Simulation summary

UO2(SO4) [C2/m] by HSE06 -> calculated minimum direct band gap 4.12 eV
GaCr₂RhO₆ [Pna2₁] by HSE06 -> calculated minimum direct band gap 3.47 eV, crystallographic density D_x 6.02 g/cm³, formation energy with respect to competing phases 51 meV/atom
Au2GaAlO4 [P-3m1] by HSE06 -> calculated minimum direct band gap 2.65 eV, calculated E_g^SOC 1.33 eV, crystallographic density D_x 9.94 g/cm³, formation energy with respect to competing phases 45 meV/atom
RbBiO₃ [R-3] by HSE06 -> calculated minimum direct band gap 2.68 eV, calculated E_g^SOC 2.57 eV
Ta₂NbO₄(PO₄)₂F [P2₁/c] by HSE06 -> calculated minimum direct band gap 4.29 eV, calculated E_g^SOC 4.26 eV
Ga₂Al₄O₉ [C2/c] by HSE06 -> calculated minimum direct band gap 6.68 eV, calculated E_g^SOC 6.50 eV, crystallographic density D_x 4.89 g/cm³, formation energy with respect to competing phases 21 meV/atom
Na₃CuAl₄O₈ [P1] by HSE06 -> calculated minimum direct band gap 3.21 eV
PdS₂ (palladium disulfide) [P-1] by HSE06 -> calculated minimum direct band gap 2.10 eV